Simulation summary

compound	symmetry	system	functional	result
tetragonal CrNbN	P4/nmm	(001) surface plane, terminated by N over Nb	r²SCAN	outward displacement of the outermost N atoms relative to the slab centre 0.00 Å
rhombohedral Pd$_3$Se$_2$	R32	(10-11) surface plane, terminated by PdSe over Pd	r²SCAN	outward displacement of the outermost Pd atoms relative to the slab centre -0.13 Å; outward displacement of the outermost Se atoms relative to the slab centre 0.03 Å
tetragonal SrRuO$_4$	I4$_1$/a	(001) surface plane, terminated by 2 O over SrRu	r²SCAN	outward displacement of the outermost O atoms relative to the slab centre -0.06 Å
orthorhombic TaCoP	Pnma	(210) surface plane, terminated by P over Ta	r²SCAN	outward displacement of the outermost P atoms relative to the slab centre 0.03 Å
trigonal InGeS$_3$	P-31m	(10-13) surface plane, terminated by S over S, Ge (out of GeS), S (out of GeS), In, S and S	r2SCAN+rVV10	outward displacement of the outermost S atoms relative to the slab centre -0.03 Å
monoclinic Sr$_6$FeIr$_2$O$_{12}$	C2/m	(100) surface plane, terminated by half a plane of Fe over Sr	r²SCAN	outward displacement of the outermost Fe atoms relative to the slab centre -0.37 Å
TiSnS3	Pnma	(001) surface, ending in S over Sn	r2SCAN+rVV10	outward displacement of the outermost S atoms relative to the slab centre 0.03 Å
Ca2Pd3In	R-3m	(10-11) surface, ending in half a plane of Pd over Ca	r²SCAN	outward displacement of the outermost Pd atoms relative to the slab centre -0.15 Å
tetragonal Ti$_2$In$_5$	P4/mbm	(310) surface plane, terminated by In over Ti	r²SCAN	outward displacement of the outermost In atoms relative to the slab centre 0.13 Å
La2MgO4	Cmce	(001) surface, ending in half a plane of O over O	r²SCAN	outward displacement of the outermost O atoms relative to the slab centre -0.34 Å
tetragonal SrNi$_2$Sb$_2$	I4/mmm	(101) surface plane, terminated by Sb over Ni	r²SCAN	outward displacement of the outermost Sb atoms relative to the slab centre 0.20 Å
orthorhombic LaRh$_5$Si$_2$	Immm	(011) surface plane, terminated by half a plane of La over Rh	r²SCAN	outward displacement of the outermost La atoms relative to the slab centre -0.48 Å
mawbyite (PbFe$_2$(AsO$_4$)$_2$(OH)$_2$)	-	(20-1) surface plane, terminated by half a plane of PbFe$_2$ over 2 O	r2SCAN+U	outward displacement of the outermost Pb atoms relative to the slab centre -0.42 Å
Fe2Co3Ge	P-3m1	(0001) surface, ending in half a plane of Ge over Co	r²SCAN	outward displacement of the outermost Ge atoms relative to the slab centre -0.14 Å
tetragonal NaAlGe	P4/nmm	(001) surface plane, terminated by Na over Ge	r²SCAN	outward displacement of the outermost Na atoms relative to the slab centre -0.06 Å
rhombohedral Sn$_3$GeTe$_4$	R3m	(11-20) surface plane, terminated by half a plane of Sn$_2$Te$_2$ over SnGeTe$_2$	r2SCAN+rVV10	outward displacement of the outermost Sn atoms relative to the slab centre -0.25 Å; outward displacement of the outermost Te atoms relative to the slab centre -0.29 Å